{"compound": "ordered GeSe₀.₂₅S₀.₇₅", "space_group": "P-1, triclinic", "system": "O-on-S substitution (O(S)), chemically ordered alloy, 2i site, 3 Ge neighbors, mean bond length 2.43 Å", "method": "r²SCAN+rVV10", "Q_Bader(O), q = 0 [e]": -1.27, "Q_Bader(O), q = -2 [e]": -1.28}